| compound | space group | case | method | result |
|---|---|---|---|---|
| orthorhombic Ti2Ru5B4 (titanium ruthenium boride) | Pbam | spin polarisation off | r2SCAN | mass per unit volume 8.76 g/cm3; crystal binding energy relative to isolated atoms 6.57 eV atom⁻¹; N(EF) 0.309 per eV per atom |
| tetragonal Zr2TaTc4C3 (zirconium tantalum technetium carbide) | I4/mmm | - | r2SCAN | mass per unit volume 9.93 g/cm3; crystal binding energy relative to isolated atoms 7.22 eV atom⁻¹; N(EF) 0.441 per eV per atom |
| orthorhombic Ni2SbP | P2_12_12_1 | - | r²SCAN+rVV10 | mass per unit volume 7.53 g/cm3; energy above the lowest-energy combination of other phases 126 meV per atom; crystal binding energy relative to isolated atoms 4.32 eV atom⁻¹; N(EF) 0.35 per eV per atom |
| triclinic Cu3NiO4 (copper nickel oxide) | P-1 | - | r²SCAN+U | mass per unit volume 6.52 g/cm3; energy above the lowest-energy combination of other phases 39 meV per atom |
| monoclinic H2Si3CO5 | Cm | - | r²SCAN+rVV10 | mass per unit volume 1.78 g/cm3; crystal binding energy relative to isolated atoms 5.86 eV atom⁻¹ |
| YAu3P2 | Cmcm | - | r²SCAN+rVV10 | mass per unit volume 9.94 g/cm3; energy above the lowest-energy combination of other phases 92 meV per atom; crystal binding energy relative to isolated atoms 4.39 eV atom⁻¹; N(EF) 0.17 per eV per atom |
| Sc2Si5Sb3 | P3m1 | - | r²SCAN+rVV10 | mass per unit volume 4.21 g/cm3; energy above the lowest-energy combination of other phases 58 meV per atom; crystal binding energy relative to isolated atoms 4.48 eV atom⁻¹; N(EF) 0.12 per eV per atom |
| Na2V2(PO4)(SO4)F3 | P42/m | - | r²SCAN+U | mass per unit volume 3.01 g/cm3 |
| hexagonal intermetallic Zr2CrMn2Pd13 | P-62m | - | r2SCAN | mass per unit volume 10.33 g/cm3; energy above the lowest-energy combination of other phases 100 meV per atom; crystal binding energy relative to isolated atoms 4.62 eV atom⁻¹; N(EF) 0.41 per eV per atom |
| GeN | Pbca | - | r2SCAN | mass per unit volume 5.19 g/cm3; crystal binding energy relative to isolated atoms 4.39 eV atom⁻¹ |
| triclinic Y2MoO5 (yttrium molybdenum oxide) | P-1 | - | r2SCAN | mass per unit volume 5.66 g/cm3; energy above the lowest-energy combination of other phases 9 meV per atom; crystal binding energy relative to isolated atoms 6.77 eV atom⁻¹ |
| LaCu2Si2 | I4/mmm | - | r2SCAN | mass per unit volume 6.28 g/cm3; energy above the lowest-energy combination of other phases -60 meV per atom; crystal binding energy relative to isolated atoms 4.83 eV atom⁻¹; N(EF) 0.28 per eV per atom |